DFT results

Cu₂Sn₂O₅ (Pc) | r²SCAN+rVV10 | E_f -1.42 eV/atom
GaSi (P-1) | r2SCAN meta-GGA | volumetric mass density 4.02 g/cm^3 | E_hull (compound itself excluded from the hull) 61 meV per atom | cohesive energy 3.69 eV/atom | total DOS at the Fermi energy 0.15 per eV per atom
P₃N₅ (P2₁/c), (100) face | r2SCAN meta-GGA | ionisation energy 6.67 eV
Sc₃TiMnP₅ (P-3m1) | r²SCAN+rVV10 | cell volume per atom 17.3 Å³ per atom
LaTaCuSi (Amm2) | r2SCAN meta-GGA (remark: the magnetic order is undecided) | magnetic moment per atom 0.02 μB/atom
ZrNb₂Fe₄Ni (R3m) | r2SCAN meta-GGA | cell volume per atom 14.3 Å³ per atom
Ca₃Lu₂CrFe₄C₁₀ (Amm2) | DFT (PBEsol) | rigidity modulus 76 GPa | modulus of elasticity 193 GPa
CaMnGe (P4/nmm) | r2SCAN meta-GGA | K0 57 GPa
MgTa₂O₅ (Cmc2₁) | r2SCAN meta-GGA | volumetric mass density 8.61 g/cm^3 | E_hull (compound itself excluded from the hull) 13 meV per atom | cohesive energy 6.94 eV/atom
Zr₂GeO₂ (Pmma) | PET-MAD, harmonic, on a structure that the potential relaxed and DFT didn't | frequency of the softest zone-centre optic mode with a machine-learning interatomic potential (negative when imaginary) -54 1/cm | maximum phonon frequency at Γ from a machine-learned interatomic potential (no NAC) 676 1/cm | minimum phonon frequency over cell-doubling q-points with a machine-learned interatomic potential (negative values denote imaginary frequencies) -54 1/cm | largest imaginary phonon frequency from a machine-learning potential (given as negative, 0 if none) -54 1/cm | maximum phonon frequency (machine-learning potential) 807 1/cm
BNO₄ (P2₁) | r²SCAN+rVV10 | E_f -1.16 eV/atom
NaAlTe₂ (I222), (100) face | r2SCAN meta-GGA | E_surf 0.16 J/m2
Li₄C₃ (C2/m) | r2SCAN meta-GGA | volumetric mass density 1.55 g/cm^3 | E_hull (compound itself excluded from the hull) -34 meV per atom | cohesive energy 4.27 eV/atom
Sn₄As₂Se (R-3m) | r²SCAN+rVV10 | volumetric mass density 6.50 g/cm^3 | E_hull (compound itself excluded from the hull) 29 meV per atom | cohesive energy 3.41 eV/atom | total DOS at the Fermi energy 0.20 per eV per atom
Lu2Fe3Co4B3 (P6/mmm) | r2SCAN meta-GGA (remark: the magnetic order is undecided) | maximum magnetic moment on an individual atom 2.40 Bohr magnetons | μ_0M_s 0.72 T | absolute spin polarisation at the Fermi level 6 % | energy gain of the FM state over the most stable alternative spin configuration 2 meV per magnetic atom
HfMnCoAl (P4/nmm) | r2SCAN meta-GGA | magnetization μ_0M (r2SCAN) 0.34 T